Simulation summary

When monoclinic Cd3Al3Sb3S2O (Cm) is calculated with vdW-DF3-opt1 (remark: doubtful: it includes the strain energy of another functional's geometry), the mixing enthalpy with respect to R3m CdAlSbS and R3m CdAlSbO is 4.708 meV per atom.